protolytic elimination of HF from PtF6 + HCl to form PtClF5 in the gas phase
functional: r²SCAN-D4//ωB97X-D3(BJ)
remark: the same calculation in ωB97M-V missed its lab check on activation energies; strong spin-orbit coupling is left out
transition-state enthalpy at 298 K (relative to the separated reactants, triplet path, step 2 of 2): 44.1 kJ/mol

protolytic elimination of HF from IrClF5 + HCl to form IrCl2F4 in the gas phase
functional: r²SCAN-D4//ωB97X-D3(BJ)
remark: the same calculation in ωB97M-V missed its lab check on activation energies; one step's saddle wasn't found in DFT; strong spin-orbit coupling is left out
transition-state enthalpy at 298 K (relative to the separated reactants, quartet path, step 2 of 2): 127.2 kJ/mol

the gas-phase oxygen transfer Ir(EtCp)(CO) + N2O → IrO(EtCp)(CO) + N2
functional: PBE0-D3(BJ)//ωB97X-D3(BJ)
remark: the same calculation in ωB97M-V missed its lab check on activation energies; strong spin-orbit coupling is left out; a far lower saddle may exist
transition-state enthalpy at 298 K (relative to the separated reactants, singlet path, step 2 of 2): -18.0 kJ/mol

metathesis reaction HfCl4 + BBr3 → HfBrCl3 + BBr2Cl in the gas phase
functional: CCSD(T)//ωB97X-D3(BJ)
remark: not checked against measurements; its basis overbinds saddles with such heavy atoms, so the barrier is probably too low
transition-state enthalpy at 298 K (relative to the separated reactants, singlet path, step 1 of 2): 7.8 kJ/mol

gas-phase protolysis Ti(NH2)CpCl2 + NH3 → Ti(NH2)2CpCl + HCl
functional: PBE0-D3(BJ)//ωB97X-D3(BJ)
remark: the same calculation in ωB97M-V missed its lab check on activation energies
transition-state enthalpy at 298 K (relative to the separated reactants, singlet path, step 2 of 2): 64.6 kJ/mol